Calculated properties

[r2SCAN+U] Y3VO6 [Cmc21], element: O: surface V_O formation energy = 6.03 eV
[r2SCAN] YCrO3 [Pnma]: surface V_O formation energy = 4.54 eV
[r2SCAN+U] beta-NiUO4, element: O, face: (1 2 1): surface V_O formation energy = 3.06 eV
[r2SCAN] CaTa2O6 [Pnma]: surface V_O formation energy = 5.51 eV
[r2SCAN+U] orthorhombic Al2Mo3O12, element: O: surface V_O formation energy = 3.94 eV
[r2SCAN+U] MgVO3 [Cmcm, #63], element: O, face: (0 1 0): surface V_O formation energy = 4.48 eV
[r2SCAN] In2Mo3O12 [Pbcn]: surface V_O formation energy = 4.06 eV
[r2SCAN+U] Al2MoO6 [P42/mnm, #136]: surface V_O formation energy = 0.55 eV
[r2SCAN+U] NaV2O4 [Pmmn]: surface V_O formation energy = 4.78 eV
[r2SCAN+U] gamma-Ti3O5 [C2/c]: surface V_O formation energy = 4.45 eV
[r2SCAN+U with 3 eV on V] triclinic NiV2O6, element: O, u: V 3: surface V_O formation energy = 0.90 eV
[r2SCAN] Ra8HfZr7O24 [I4/mmm, #139]: surface V_O formation energy = 5.92 eV
[r2SCAN] sinhalite (MgAlBO4): surface V_O formation energy = 6.14 eV
[r2SCAN+U] GdFe3(BO3)4 [P3121, #152]: surface V_O formation energy = 1.83 eV
[r2SCAN+U] Mg8V5O16 [P1, #1]: surface V_O formation energy = 4.39 eV
[r2SCAN] scheelite-type YVO4 [I41/a, #88]: surface V_O formation energy = 4.30 eV
[r2SCAN+U] ZnW2O6 [Pmn21]: surface V_O formation energy = 4.28 eV
[r2SCAN] Ca3In2O6 [Pmc21, #26]: surface V_O formation energy = 2.83 eV
[r2SCAN+U] V6O11 [P-1, #2]: surface V_O formation energy = 2.84 eV
[r2SCAN+rVV10] Tl2ZrO3 [P21/m, #11], element: O: surface V_O formation energy = 4.57 eV
[r2SCAN] CaV2O6 [C2/m, #12]: surface V_O formation energy = 3.51 eV
[r2SCAN] CdTiO3 [Pna21, #33]: surface V_O formation energy = 3.85 eV
[r2SCAN+U] monoclinic Gd2Mo3O12: surface V_O formation energy = 3.53 eV
[r2SCAN+U] CrTi2O5 [P-1, #2]: surface V_O formation energy = 4.70 eV
[r2SCAN+U] V2O5 [Cmcm, #63], element: O: surface V_O formation energy = 1.89 eV
[r2SCAN] La2ZnO4 [Cmce, #64], element: O, face: (0 1 0): surface V_O formation energy = 3.99 eV
[r2SCAN] KU2O6 [Fm-3m, #225]: surface V_O formation energy = 3.07 eV
[r2SCAN+U] BaDy2NiO5 [Immm, #71]: surface V_O formation energy = 4.88 eV
[r2SCAN+U] spinel CoCr2O4 [Fd-3m, #227]: surface V_O formation energy = 4.11 eV
[r2SCAN] PbGaO(BO3) [Pnma, #62]: surface V_O formation energy = 4.11 eV